## Ca2TaIr4Si3 in P-4m2
r2SCAN meta-GGA results
electronic density of states N(E_F) with SO coupling: 0.52 per eV per atom
SOC-corrected cohesive energy: 6.01 eV/atom

## Rh2PdSn in P4/mmm
r2SCAN meta-GGA results
(ρλ)_max (worst transport axis): 9.48 ×10⁻¹⁶ Ω m²

## BaAlAs2 in Immm
r²SCAN+rVV10 results
(ρλ)_max (worst transport axis): 186 ×10⁻¹⁶ Ω m²

## MgTaCoIr in F-43m
r2SCAN meta-GGA results
volume dependence of the magnetic moment, ∂ln m/∂ln V: 1.16
inverse volume compressibility: 197 GPa

## BaMg2InGe in I4mm
r2SCAN meta-GGA results
occupation n_4s per Ge atom: 1.6
mean energy of the filled germanium 4s states measured from the Fermi level: -8.40 eV
occupation n_4p per Ge atom: 4.0
mean energy of the filled germanium 4p states measured from the Fermi level: -2.16 eV

## Ac2RuO6 in P21/c
r2SCAN meta-GGA results
magnetic polarization J: 0.17 T

## Sr14Nb6O29 in P1
r2SCAN meta-GGA results
hole effective mass along [110]: 5.2 m0
hole effective mass along [1−10]: 6.7 m0

## Sc2CuGe2 in P4/mbm
r2SCAN meta-GGA results
formation energy from the elements: -0.69 eV/atom

## Sr3Cu2Sb4 in C2/m
r²SCAN+rVV10 results
elastic stiffness C44: 15.9 GPa
elastic stiffness C55: 29.6 GPa
elastic stiffness C66: 16.6 GPa
elastic stiffness C15: -1.4 GPa
elastic stiffness C25: -14.9 GPa
elastic stiffness C35: -7.5 GPa

## AgAl2 in P-3m1
r2SCAN meta-GGA results
position of the reflectivity dip: 550 nm
dip reflectance: 75 %

## alpha-MnTe2O5
r²SCAN+U results
Néel temperature: 16 K
magnetic ordering temperature in the mean-field approximation: 20 K
θ_CW: -12 K
magnon bandwidth: 2.7 meV
maximum magnon velocity: 1.1 km/s
lowest spin-wave speed c_min: 0.80 km/s

## BaMg3In3 in Pmmn
r2SCAN meta-GGA results
formation energy from the elements: -0.36 eV/atom